First-principles data

* 8-formula-unit anatase TiO2 cell containing 1 Zn_Ti and 2 F_O, stress-free P-42m cell, most stable atomic arrangement found: r2SCAN+rVV10 (remark: not checked against measurements) mean bond length of Ti 1.938 Å, effective coordination number of Ti 5.9, mean bond length of Zn 2.047 Å, effective coordination number of Zn 5.5
* Al-substituted, oxygen-deficient TiO2 (α-PbO2 type, 2 Ti replaced and 1 O removed per 16 f.u.), single SQS, zero stress, space group P1: r2SCAN+rVV10 (remark: not checked against measurements; the α-PbO2-type cell's phonons weren't tested) mean bond length of Ti 1.937 Å, effective coordination number of Ti 5.5, mean bond length of Al 1.849 Å, effective coordination number of Al 4.9